Calculated properties

r²SCAN+rVV10//rev-vdW-DF2 gives Si<sub>2</sub>H<sub>6</sub> adsorbed on the Mo (321) facet (remark: the same calculation in rev-vdW-DF2 missed its lab check on binding energies; some starts fell apart, so it may be short-lived) a harmonic free energy of adsorption at 10 Pa and 200 °C of -2.00 eV, a harmonic free energy of adsorption at 10 Pa and 300 °C of -1.75 eV and a harmonic free energy of adsorption at 10 Pa and 400 °C of -1.50 eV.
optB88-vdW//rev-vdW-DF2 predicts that the N-terminated (10-11) surface of ε-phase TaN with a layer of adsorbed F atoms (lateral cell area: 1.12 nm²) (remark: not checked against measurements) has a mean formation energy per adsorbate at 0.9 per nm², against F<sub>2</sub>(g) of -5.16 eV, a mean formation energy per adsorbate at 3.6 per nm², against F<sub>2</sub>(g) of -5.15 eV, a mean formation energy per adsorbate at 7.1 per nm², against F<sub>2</sub>(g) of -4.82 eV, a mean formation energy per adsorbate at 10.7 per nm², against F<sub>2</sub>(g) of -4.51 eV and a mean formation energy per adsorbate at 12.5 per nm², against F<sub>2</sub>(g) of -4.29 eV.
DFT-PBEsol gives Mg segregant at the N-terminated Cu(111)/TiN(111) coincidence interface (areal solute density 1/0.66 nm⁻², commensurate 4:3 surface cells, θ = 30°, ε(TiN) = -2.4%, -2.4%) (remark: not checked against measurements; an idealized interface, with no sites tried inside the TiN; the two sides sheared, so it depends on the coverage) a segregation energy at the preferred site with respect to the substitutional position in bulk Cu (negative = exothermic) of -1.02 eV.
DFT-r2SCAN gives polar orthorhombic (Pca21) HfO2 with La on 12.5% of the cation sites and compensating vacancies on 3.12% of the O sites ((001) film at 0% biaxial strain, one quasi-random Hf28La4O62 cell, single domain, axis 1 the long one and 3 along the polarization as counted from fluorite) (remark: not checked against measurements) a clamped-film piezoelectric coefficient d<sub>33</sub>,f along the film normal of -1.84 pm/V.
r²SCAN+rVV10 on rescaled r²SCAN geometries predicts that the point defect H<sub>i</sub> in orthorhombic TiSi<sub>2</sub> [Fddd] (at 1 bar H<sub>2</sub>, assuming no compound formation) (remark: not checked against measurements) has a log10 of the hydrogen solubility (atoms per host atom) at 100 °C of -10.4, a log10 of the hydrogen solubility (atoms per host atom) at 400 °C of -7.2 and a log10 of the hydrogen solubility (atoms per host atom) at 800 °C of -5.7.
r²SCAN-D4//ωB97X-D3(BJ) gives the gas-phase dissociative ionization e⁻ + ZrCl4(OMe2) → ZrCl3(OMe2) + Cl⁺ + 2 e⁻ (remark: not checked against measurements) a thermodynamic energy threshold E<sub>thr</sub> at 0 K of 17.79 eV.
DFT (LDA) predicts that zinc blende GaN with Be on 12.5% of the cation sites and compensating vacancies on 4.17% of the N sites (stress-free, one quasi-random Ga42Be6N46 cell) (remark: not checked against measurements) has an E − E<sub>wz</sub> of 32.4 meV per formula unit.
detailed balance with unit sticking on r²SCAN+rVV10//rev-vdW-DF2 predicts that CH2CF2 adsorbed on Ir(111) (remark: the same calculation in rev-vdW-DF2 missed its lab check on binding energies) has a log10 of the rate constant for desorption in s⁻¹ at 200 °C of -0.4, a log10 of the rate constant for desorption in s⁻¹ at 300 °C of 2.6 and a log10 of the rate constant for desorption in s⁻¹ at 400 °C of 4.8.
DFT-HSE06 gives the Al<sub>Si</sub>-O<sub>i</sub> associate in β-Si<sub>3</sub>N<sub>4</sub> [P6<sub>3</sub>/m] (charge 0, spin 1/2, about C1 symmetry, nucleus: Al with 4 N at 1.80 to 1.99 Å and 1 O at 1.99 Å, part of the defect, 1.99 Å from the atom with the most spin) (remark: the isotropic part lacks core polarization) a ²⁷Al Fermi contact coupling A<sub>iso</sub> of -20.0 MHz and a ²⁷Al anisotropic hyperfine constant b (A∥ = a + 2b) of 0.59 MHz.
optB86b-vdW on r²SCAN geometries predicts that copper diffusing by the vacancy mechanism in cubic TiC [Fm-3m] (occupying the C lattice site, associated with a missing C atom) (remark: the same calculation in r2SCAN missed its lab check) has an activation energy for diffusion with a frozen-in vacancy concentration of 2.62 eV.
r²SCAN-D4/SMD//B3LYP-D4 predicts that H<sub>3</sub>PO<sub>4</sub>-assisted hydrolysis of the Si–N bond in the SiCN cluster model Si(NH<sub>2</sub>)<sub>3</sub>-NHSi(CH<sub>3</sub>)<sub>3</sub> in aqueous solution (3 added explicit waters, c(etchant) = 1 mol/L, along the associative path) (remark: this method missed its lab check; the vibrations don't confirm a saddle) has a ΔG(TS5) vs. separated reactants (H transfer, 25 °C) of -24.6 kJ mol⁻¹.
DFT-r2SCAN gives an O atom (bonded to 1 H at 0.97 Å, 1 Ti at 2.06 Å and 1 Zr at 2.12 Å; bonded to the added H; 1.9 Å into the monoclinic ZrO2(010) from the electrode's outer plane) at interstitial H (2.0 Å into the monoclinic ZrO2(010) from the electrode's outer plane) in a stack of TiN(001)/monoclinic ZrO<sub>2</sub>(010)/TiN(001) capacitor with excess oxygen (5.5 atoms/nm²) (remark: one small model of the interface) a Bader charge on O in the ground state of -1.29 e and an electron gain on the core-hole atom in bands within about 1 eV of the Fermi level of 0.00.